Simulation summary

* In3Ga2P4Sb [R3m]: N12 B0 66 GPa
* Mg2SnGeAs4 [I-4]: DFT (PBEsol) B0 54 GPa
* ScZr2Si [I-4m2]: PET-OMAD-S (machine-learned potential) B0 96 GPa
* LiAlS2 [P3m1]: DFT (PBEsol) B0 64 GPa
* Co4PtNi [P6/mmm]: EAM (force field) B0 207 GPa
* TaTi3Mo4 [Pmm2]: PET-OMAD-S (machine-learned potential) (remark: doubtful: the cell is unstable against strain in DFT) B0 186 GPa
* Rh3ZnGa2 [P4/mmm]: hybrid DFT (HSE06) B0 205 GPa
* GaAlSb2 [Pmm2]: DFT (PBEsol) B0 53 GPa
* Zr3CN2 [P-3m1]: DFT (PBEsol) B0 257 GPa
* RbCsPtF6 [P312]: SevenNet-0 (machine-learned potential) B0 16 GPa
* HfTi2Fe2OsAl6 [Cm]: MACE-MPA-0 (machine-learned potential) B0 164 GPa
* CaMg3Au4 [P4/mmm]: PET-MAD-S 1.6 (machine-learned potential) B0 70 GPa
* wurtz-stannite AgCd2GaSe4: MACE-MPA-0 (machine-learned potential) B0 42 GPa
* calcium hexafluoroplumbate (CaPbF6) [R-3]: DFT (PBEsol) (remark: doubtful: it relaxed to a cell whose proportions differ from the given one's by over 8%) B0 7 GPa
* Ni4Au [C2/m]: DFT (PBEsol) (remark: doubtful: it relaxed to a cell whose proportions differ from the given one's by over 8%) B0 206 GPa
* TiSiP2 [Pm]: PET-OMAD-S (machine-learned potential) B0 126 GPa
* Mo3Rh2Ni [P-6m2]: SevenNet-0 (machine-learned potential) B0 211 GPa
* PtNiSi4 [R-3m]: DFT (PBEsol) B0 161 GPa
* SnSi3Ge6 [Cm]: DFT (PBEsol) B0 71 GPa
* Cd4SSe2Te [R3m]: MACE-MPA-0 (machine-learned potential) B0 39 GPa
* Mg5NiO6 [C2/m]: DFT (PBEsol) B0 166 GPa
* Hf2TaNbGe2 [P-4m2]: DFT (PBEsol) B0 167 GPa
* CaTlSeCl [R3m]: DFT (LDA) B0 29 GPa
* ScMnCuPt [F-43m]: MACE-MPA-0 (machine-learned potential) B0 111 GPa
* In4NP2Sb [P3m1]: DFT (PBEsol) B0 64 GPa
* TiTa2CN2 [P3m1]: PET-OMat-S (machine-learned potential) B0 280 GPa
* Rb4Pd2SeS3 [Cm]: hybrid DFT (HSE06) B0 32 GPa
* SrCaO2 [I41/amd]: PET-OMat-S (machine-learned potential) B0 93 GPa
* MgB2SiN4 [I-42m]: MACE-MPA-0 (machine-learned potential) B0 227 GPa
* Cs4Au2PBi [Amm2]: PET-MAD-S 1.6 (machine-learned potential) B0 16 GPa
* TiNb2Al9 [P-3m1]: PET-OMAD-S (machine-learned potential) B0 109 GPa
* AgGaSO5 [C2/c]: MACE-MPA-0 (machine-learned potential) B0 69 GPa